DFT results

formula, symmetry, functional, calculated excess of the optical onset over the energy gap [eV], photon energy at which the direct absorption coefficient reaches 10 μm⁻¹ [eV], direct absorption coefficient at 589 nm [per μm], limiting efficiency of a 0.5-micrometre-thick solar cell based on the direct absorption spectrum [%]
monoclinic Cs3Y2PuSe6, #12, r2SCAN+rVV10 shifted to the HSE06 gap, 0.68, 4.12, 0.00, 3.3
triclinic LiGeSe2, #2, r2SCAN shifted to the HSE06 gap, 0.32, 2.87, 0.00, 15.0
monoclinic Cs2TiSe4, #12, r2SCAN+rVV10 shifted to the HSE06 gap, 0.16, 2.98, 0.00, 9.5
orthorhombic Ba2MgHfSe5, #36, r2SCAN+rVV10 shifted to the HSE06 gap, 0.41, 3.20, 1.8, 16.9